Computed values

Formula, Space group, Method, Interband ε2 (0.5 eV), Interband ε2 (0.75 eV), Interband ε2 (1 eV), Interband ε2 (1.25 eV), Interband ε2 (1.5 eV), Interband ε2 (2 eV)
Y4Ni3Ga, Pmm2, r²SCAN, 68, 52, 37, 32, 24, 17